DFT results

According to r2SCAN+rVV10, tetragonal NaGaSe2 [I-42d] has a theoretical density of 4.04 g/cm³, a signed distance to the hull of all other phases (positive above) of 9 meV/atom and a cohesive energy per atom of 3.39 eV atom⁻¹.
According to DFT (LDA), Rh2Pd2Be3 [I4mm] has a theoretical density of 9.71 g/cm³ and a total density of states (TDOS) at EF of 0.43 per eV per atom.
According to DFT (r2SCAN), CaBe8N6 [C2/m] has a theoretical density of 2.92 g/cm³ and a cohesive energy per atom of 5.26 eV atom⁻¹.
In the lab, SiC (P63mc) shows a density of 3.18 g/cm³ (α (2H), single crystal, whiskers). In the lab, SiC (phase not stated) shows a cohesive energy of 1183 kJ/mol. According to DFT (r2SCAN), 2H-silicon carbide [P6_3mc] has a theoretical density of 3.22 g/cm³, a signed distance to the hull of all other phases (positive above) of -295 meV/atom and a cohesive energy per atom of 6.44 eV atom⁻¹.
At the DFT (r2SCAN) level, rhombohedral LaAgTi2O6 [R32] shows a theoretical density of 6.25 g/cm³, a signed distance to the hull of all other phases (positive above) of 46 meV/atom and a cohesive energy per atom of 6.30 eV atom⁻¹.
At the DFT (PBEsol) level, Tl2SrTi2O6 [I4/mmm] shows a theoretical density of 6.79 g/cm³ and a signed distance to the hull of all other phases (positive above) of 90 meV/atom.
At the DFT (r2SCAN) level, monoclinic LiSr2Mg2GaN4 [C2/m] shows a theoretical density of 4.34 g/cm³, a signed distance to the hull of all other phases (positive above) of 28 meV/atom and a cohesive energy per atom of 3.85 eV atom⁻¹.
According to DFT (r2SCAN), cubic ScIr3B [Pm-3m] has a theoretical density of 15.05 g/cm³, a signed distance to the hull of all other phases (positive above) of 92 meV/atom, a cohesive energy per atom of 7.02 eV atom⁻¹ and a total density of states (TDOS) at EF of 0.42 per eV per atom.
At the r2SCAN+rVV10 level, tetragonal CdBe4Te5 [P-4m2] shows a theoretical density of 5.31 g/cm³, a signed distance to the hull of all other phases (positive above) of 35 meV/atom and a cohesive energy per atom of 3.38 eV atom⁻¹.
According to DFT (r2SCAN), rhombohedral Y(BF4)3 [R3c] has a theoretical density of 2.69 g/cm³, a signed distance to the hull of all other phases (positive above) of 24 meV/atom and a cohesive energy per atom of 5.47 eV atom⁻¹.
In experiments on BaCeO3 (Pnma), the density is 6.355 g/cm³ (perovskite type, X-ray cell volume). According to DFT (r2SCAN), orthorhombic barium cerate [Pnma] has a theoretical density of 6.30 g/cm³ and a cohesive energy per atom of 6.33 eV atom⁻¹.
At the r2SCAN+rVV10 level, monoclinic Bi2Ni5Co4S8 [C2/m] shows a theoretical density of 7.08 g/cm³, a signed distance to the hull of all other phases (positive above) of 82 meV/atom, a cohesive energy per atom of 4.27 eV atom⁻¹ and a total density of states (TDOS) at EF of 0.35 per eV per atom.